First-principles data

HfZrO4 (Pc, #7), complex of substitutional N on the O site and substitutional Y on the Hf site, polar orthorhombic phase, Hf and Zr in alternate (001) planes, charge 0, on the O site with 2 Zr at 2.04 to 2.16 Å and 1 Hf at 2.13 Å, atom: N with 1 O at 1.54 Å, 2 Zr at 2.14 to 2.15 Å, 1 Y at 2.40 Å and 1 Hf at 2.84 Å, part of the defect | HSE06 ΔSCF on r2SCAN geometries (remark: such values missed their lab check) | N 1s XPS chemical shift vs. N on the O site (q = -1) 2.46 eV